Simulation summary

Ca2AlF8 in C2/m, No. 12, applied [100]–[010] shear of +3% / SevenNet-0 (machine-learned potential) / strain-induced change in total energy: 0.329 meV/atom / σ_shear: 0.295 GPa
RbCs4AuP2 in R-3m, No. 166 / HSE03 / calculated bandgap energy: 1.1 eV
CaRhSi3 in I4mm, No. 107 / HSE06 / DOS near EF (about ±0.2 eV): 0.308 states/eV per atom
barium hexafluoronickelate(IV) in R-3m, No. 166, +1% uniaxial strain parallel to [1-100] / r2SCAN0 / calculated direct band gap: 4.941 eV
SnTiO3 in P2_1/m, No. 11, under biaxial strain of -1.2% in the (010) plane / r2SCAN+rVV10 / strain-induced change in total energy: 1.080 meV/atom / ⟨σ∥⟩ (tension positive): -1.063 GPa
InAu2Sb in Pm, No. 6 / HSE06 (remark: doubtful: it relaxed to a cell whose proportions differ from the given one's by over 8%) / wavenumber of the lowest-lying optical phonon at the Brillouin zone centre (negative if imaginary): 41.71 1/cm
AgGaGeSe4 in I-4, No. 82 / WC / wavenumber of the lowest-lying optical phonon at the Brillouin zone centre (negative if imaginary): 51.49 1/cm
Cs2Ga2As2O in C2/m, No. 12, applied [100]–[010] shear of +4.5% / r2SCAN / calculated bandgap energy: 1.3 eV
MnCo2Sn in Fm-3m / HSE12s / calculated bandgap energy: 0.0 eV
MgIn2Ru3Ir3Sn3 in Imm2, No. 44 / HSE06 / formation energy from the elements: -0.3 eV per atom
LaMn2AlGaC in P4mm / LDA / magnetic moment per atom: 0.2 Bohr magnetons per atom
TiMoAl in P6_3/mmc, No. 194, lattice parameters set to TiNbAl values / r2SCAN / DOS near EF (about ±0.2 eV): 0.561 states/eV per atom / orientationally averaged unscreened plasma frequency: 3.908 eV / intraband plasma frequency ωp (E ∥ ab): 4.179 eV / Drude plasma energy ħω_p along the c axis: 3.298 eV / product of resistivity and electron mean free path, averaged over directions: 14.26 10⁻¹⁶ Ω m² / ρ0λ within the basal plane: 12.87 10⁻¹⁶ Ω m²